Crystal; Symmetry; Functional; Electron mean free path λ at room temperature (r2SCAN) [nm]
LaScSiH; I4/mmm; phonons alone in r2SCAN, at 300 K; 9.4
ordered Zr1.5Ti0.5PbC; P3m1; phonons alone in r2SCAN, at 300 K; 7.1
NiAs-type PtBi; P63/mmc; phonons alone in r2SCAN, at 300 K; 9.0
NiPtInSb; P3m1; phonons alone in r2SCAN, at 300 K; 12.8
HfZnGaAl; Pmmm; phonons alone in r2SCAN, at 300 K; 20.7
NbZn2Ga; P4/mmm; phonons alone in r2SCAN, at 300 K; 25.4
LaCoBN; P4/nmm; phonons alone in r2SCAN, at 300 K; 12.0
ScIr3B; Pm-3m; phonons alone in r2SCAN, at 300 K; 5.3
CaPtN; P42/mmc; phonons alone in r2SCAN, at 300 K; 30.5
D019 Ti3Ga; -; phonons alone in r2SCAN, at 300 K; 4.9
MgRh4Al3; Im-3m; phonons alone in r2SCAN, at 300 K; 74.2
RbPd2As2; C2/m; phonons alone in r2SCAN, at 300 K; 5.9
NiZn; I41/amd; phonons alone in r2SCAN, at 300 K; 13.7
RbYHg4; P6/mmm; phonons alone in r2SCAN, at 300 K; 5.4
Ba2Pt; P-3m1; phonons alone in r2SCAN, at 300 K; 18.6
LiCa2Mg3; P63/mmc; phonons alone in r2SCAN, at 300 K; 12.5
LiLuPd2; P4/mmm; phonons alone in r2SCAN, at 300 K; 23.0
LuAu2; I4/mmm; phonons alone in r2SCAN, at 300 K; 19.7
cubic antiperovskite Ni3ZnN; -; phonons alone in r2SCAN, at 300 K; 3.3
Nb3PdAu; I4mm; phonons alone in r2SCAN, at 300 K; 8.0
Li2PtSi; F-43m; phonons alone in r2SCAN, at 300 K; 8.6
LiLaBi2; P4/nmm; phonons alone in r2SCAN, at 300 K; 8.6
Li2Pd3Ag; P-3m1; phonons alone in r2SCAN, at 300 K; 30.5
Sc3PbN; Pm-3m; phonons alone in r2SCAN, at 300 K; 4.0
KRh2Sb2; I4/mmm; phonons alone in r2SCAN, at 300 K; 9.4
TiNbH4; P4/mmm; phonons alone in r2SCAN, at 300 K; 5.1
CaZnGeH; P4/nmm; phonons alone in r2SCAN, at 300 K; 7.4
Ni5InP; P4/mmm; phonons alone in r2SCAN, at 300 K; 24.6
ScMgSn2; P4/mmm; phonons alone in r2SCAN, at 300 K; 5.5
La2MgNi2; P4/mbm; phonons alone in r2SCAN, at 300 K; 2.8
Ca2RhPdH6; Fm-3m; phonons alone in r2SCAN, at 300 K; 31.4
Sc2Mg2Cd3Zn; P-4m2; phonons alone in r2SCAN, at 300 K; 13.5